Calculated properties

At the r²SCAN level, the Va_Ti⁰ defect (site 6 of 7) in Ti₇MoCN₃ (Cm) (36-atom cell) shows a mean outward shift of the defect site's first shell of neighbours of 0.010 Å and a largest shift of a host atom of 0.201 Å.
According to HSE06, a neutral Se-on-S antisite (site 2 of 4) in CdZnSSe (Pm) (32-atom cell) has a mean outward shift of the defect site's first shell of neighbours of 0.079 Å and a largest shift of a host atom of 0.115 Å.